First-principles data

formula, space group, case, method, remark, result
GeSb2SeTe3, -, "two-dimensional (2D) nanosheet, in-plane ε_xx = ε_yy = -1.5%", PET-MAD-S 1.6 (machine-learned potential), -, ΔE vs. the undeformed cell 2.387 meV/atom; mean in-plane 2D stress (positive = tensile) -1.209 N/m
orthorhombic Ta2AsP, Imm2, -1.5% biaxial strain parallel to (001), PET-MAD-S 1.6 (machine-learned potential), -, ΔE vs. the undeformed cell 7.847 meV/atom; mean biaxial stress (tension positive) -5.229 GPa
cubic Cd3ZnS4, P-43m, strained +1.5% in shear between [001] and [110], PBEsol, -, ΔE vs. the undeformed cell 0.485 meV/atom; shearing stress (τ) 0.452 GPa
Zr5Al2C3, R-3m, -1.6% biaxial strain in the (11-20) plane, PET-MAD-S 1.6 (machine-learned potential), -, ΔE vs. the undeformed cell 7.489 meV/atom; mean biaxial stress (tension positive) -4.473 GPa
Pt5InP, P4/mmm, -0.5% biaxial strain in the (110) plane, PET-MAD-S 1.6 (machine-learned potential), -, ΔE vs. the undeformed cell 0.930 meV/atom; mean biaxial stress (tension positive) -1.813 GPa
orthorhombic TaWMo2P4, Pmm2, -1.6% biaxial strain parallel to (001), PET-OMat-S (machine-learned potential), -, ΔE vs. the undeformed cell 10.91 meV/atom; mean biaxial stress (tension positive) -7.508 GPa
trigonal Ta3Nb3Ru2C4, P-3m1, +1% [1-100] uniaxial strain, MACE-MPA-0 (machine-learned potential), -, ΔE vs. the undeformed cell 1.242 meV/atom; uniaxial normal stress (compression negative) 3.035 GPa
tetragonal KAg2AsO4, I-42m, +3% [110] uniaxial strain, PBE, -, ΔE vs. the undeformed cell 1.472 meV/atom; uniaxial normal stress (compression negative) 0.964 GPa
orthorhombic In5P2As3, Imm2, +2% biaxial strain parallel to (010), GFN1-xTB (tight binding), -, ΔE vs. the undeformed cell 5.927 meV/atom; mean biaxial stress (tension positive) 1.755 GPa
tetragonal Cu2InGaSe4, I-4, -1.5% biaxial strain parallel to (001), CHGNet 0.3.0 (machine-learned potential), -, ΔE vs. the undeformed cell 0.745 meV/atom; mean biaxial stress (tension positive) -0.350 GPa
orthorhombic Ag3CuAl8, C222, -1.6% biaxial strain parallel to (001), EAM (force field), -, ΔE vs. the undeformed cell 1.384 meV/atom; mean biaxial stress (tension positive) -0.687 GPa
AlTaO4, Cmc21, "+1.5% biaxial strain in the (001) plane, other dimensions held", r2SCAN, -, ΔE vs. the undeformed cell 6.939 meV/atom; mean biaxial stress (tension positive) 6.074 GPa
WMoO6, Pmm2, +1.5% uniaxial strain along [001], SevenNet-l3i5 (machine-learned potential), -, ΔE vs. the undeformed cell 1.281 meV/atom; uniaxial normal stress (compression negative) 1.748 GPa
orthorhombic SnSi2Ge3, Imm2, "+1% strain along the [001] axis, no transverse cell relaxation", r2SCAN, -, ΔE vs. the undeformed cell 0.789 meV/atom; uniaxial normal stress (compression negative) 1.252 GPa
orthorhombic AlCu, Pmmn, +2.4% biaxial strain parallel to (010), r2SCAN, doubtful, ΔE vs. the undeformed cell 7.789 meV/atom
HfSnS2Se2, -, "two-dimensional (2D) nanosheet, in-plane uniaxial ε = -2%, ⊥ shortest lattice translation", PBE, -, ΔE vs. the undeformed cell 2.645 meV/atom; uniaxial membrane stress (negative in compression) -0.802 N/m
CuPt-ordered In2PAs, -, -2% biaxial strain parallel to (0001), PBEsol, -, ΔE vs. the undeformed cell 9.523 meV/atom; mean biaxial stress (tension positive) -2.734 GPa
Pd2Ni2SiGe3, Pm, +2% biaxial strain in the (001) plane, SevenNet-l3i5 (machine-learned potential), -, ΔE vs. the undeformed cell 2.169 meV/atom; mean biaxial stress (tension positive) 1.129 GPa
In3Al2GaSe4Te2, -, "two-dimensional (2D) nanosheet, uniaxial strain ε_xx = +1.5%, x ∥ shortest lattice vector", PET-MAD-S 1.6 (machine-learned potential), -, ΔE vs. the undeformed cell 1.375 meV/atom; uniaxial membrane stress (negative in compression) 0.815 N/m
monoclinic Ca4SnPbO8, P2/m, "(100) plane strained biaxially by -3%, remaining dimensions unchanged", PET-OMAD-S (machine-learned potential), -, ΔE vs. the undeformed cell 22.05 meV/atom; mean biaxial stress (tension positive) -9.488 GPa
B33 ZrNi, -, -1.6% biaxial strain parallel to (001), PET-OMAD-S (machine-learned potential), -, ΔE vs. the undeformed cell 3.446 meV/atom; mean biaxial stress (tension positive) -2.127 GPa
NaBiS2, R-3m, +2% uniaxial strain along [11-20], PBEsol, -, ΔE vs. the undeformed cell 2.060 meV/atom; uniaxial normal stress (compression negative) 1.435 GPa
trigonal In5GaTe2Se4, P3m1, +3.6% biaxial strain parallel to (0001), PET-OMAD-S+D3(BJ) (machine-learned potential), -, ΔE vs. the undeformed cell 15.77 meV/atom; mean biaxial stress (tension positive) 2.355 GPa
InSb-IV, Cmcm, +0.8% uniaxial strain along [001], MACE-MPA-0 (machine-learned potential), doubtful: it relaxed to a cell whose proportions differ from the given one's by over 8%, ΔE vs. the undeformed cell 0.139 meV/atom; uniaxial normal stress (compression negative) 0.185 GPa
trigonal TaNbCN, P3m1, +1.2% biaxial strain parallel to (0001), PET-MAD-S 1.6 (machine-learned potential), -, ΔE vs. the undeformed cell 5.726 meV/atom; mean biaxial stress (tension positive) 6.830 GPa
In5P4As, R3m, "+3% biaxial strain in the (0001) plane, other dimensions held", PBE+D3, -, ΔE vs. the undeformed cell 20.10 meV/atom; mean biaxial stress (tension positive) 3.746 GPa
orthorhombic Ca2SnSb, Amm2, +2.4% biaxial strain parallel to (010), LDA, doubtful, ΔE vs. the undeformed cell 8.030 meV/atom
hexagonal LiHg3, P6_3/mmc, +1.2% biaxial strain parallel to (0001), PBEsol, doubtful, ΔE vs. the undeformed cell 0.750 meV/atom
rhombohedral Ga7N4P3, R3m, "+3% strain along the [0001] axis, no transverse cell relaxation", PBEsol, -, ΔE vs. the undeformed cell 9.920 meV/atom; uniaxial normal stress (compression negative) 7.069 GPa
GeSiO4, P321, "+2% uniaxial strain along [0001], other dimensions held", PBEsol, -, ΔE vs. the undeformed cell 3.872 meV/atom; uniaxial normal stress (compression negative) 3.921 GPa
tetragonal SrSnO3, P4/mbm, -2.25% biaxial strain parallel to (001), rigid-ion Morse (force field), -, ΔE vs. the undeformed cell 11.90 meV/atom; mean biaxial stress (tension positive) -6.619 GPa
trigonal InGa3TeSe3, P3m1, "(0001) plane strained biaxially by +1.5%, remaining dimensions unchanged", r²SCAN+rVV10, -, ΔE vs. the undeformed cell 4.053 meV/atom; mean biaxial stress (tension positive) 1.542 GPa